Computed values

1. Ga5AlN3As3 in P31m: PET-MAD-S 1.6 (machine-learned potential) Voigt–Reuss–Hill shear modulus 52.43 GPa, Young's modulus (Voigt–Reuss–Hill average) 134.4 GPa, elastic stiffness coefficient c11 165.3 GPa, elastic stiffness coefficient c12 65.91 GPa, elastic stiffness coefficient c13 61.14 GPa, elastic stiffness coefficient c33 224.6 GPa